Simulation summary

We ran DFT (r2SCAN) on Al on the P site in Ag3PS4 [No. 31] (substituted fraction x = 1/4) and found that its a-axis lattice constant is 7.635 angstrom, its lattice constant b is 6.851 angstrom, its c is 6.632 angstrom, its average distance from the impurity site to the 4 nearest atoms is 2.239 angstrom and its change in average atomic volume is 1.016 %. When WRh3 [Pmmn] is calculated with r²SCAN+SOC (remark: doubtful: it includes the strain energy of another functional's geometry), the ΔE_f is -0.26 eV atom⁻¹. When InTi4N2S [No. 38] is calculated with DFT (PBEsol), the V/N is 12.9 Å³/atom. When ScPoBr [No. 59] is calculated with BEEF-vdW (remark: without LO-TO splitting), the highest Γ-point phonon frequency is 235 cm^-1. When the (100) surface of Cu2InSn [Pmmn] (8.1 Å film) is calculated with DFT (r2SCAN), the average distance from each atom to its closest neighbor is 2.571 angstrom, the height difference between the highest and lowest nuclei in the film is 6.284 angstrom and the minimum nearest-neighbour distance is 2.470 angstrom. When Te on the Br site in a sheet of Sr2SeBr2 (substituted fraction x = 1/14) is calculated with hybrid DFT (HSE06), the ionization potential (IP) is 6.81 eV. We ran hybrid DFT (HSE06) on AuIrTi [No. 12] (remark: doubtful: it includes the strain energy of another functional's geometry) and found that its ΔE_f is -0.62 eV atom⁻¹. When La4SbSe2S (110) [No. 74] (6.1 Å thin film) is calculated with HISS (remark: doubtful: it includes the strain energy of another functional's geometry), the specific surface energy is 0.51 J/m2. When CaSe2O5 [No. 15] is calculated with r²SCAN0, the calculated widest gap in the density of states around E_F is 6.044 eV and the calculated energy separation between the highest filled and lowest empty states is 6.044 eV. We ran DFT (PBEsol) on a neutral P interstitial in PdRb2P2 [No. 63] (relative to the pure elements, supercell of 30 atoms) and found that its formation energy is 0.45 eV. We ran HSE06+D3 on an ultrathin sheet of Sn2TiZr2Se10 [No. 12] (N = 2 layers) and found that its ionization potential (IP) is 6.24 eV. When Zn7S4Se3 [R3] is calculated with hybrid DFT (HSE06), the a-axis lattice constant is 10.37 angstrom and the c is 9.600 angstrom. We ran DFT (r2SCAN) on the (001) surface of TlCl [Fm-3m] (9.5 Å film) and found that its EA is 2.60 eV. When ReB2-type WB2 [No. 194] is calculated with PET-MAD-S 1.6 (machine-learned potential), the ΔE_f is -0.44 eV atom⁻¹. We ran HISS on SnW4S10 [No. 8] (remark: doubtful: the gap is so narrow that the bands may be inverted) and found that its hole eff. mass (directional harmonic avg.) is 1.948 m_0. When Cu on the Zn site in ZnLiCl3 [No. 36] (substituted fraction x = 1/6) is calculated with BEEF-vdW (remark: doubtful: it includes the strain energy of another functional's geometry), the substitution energy E_sub is 2.40 eV.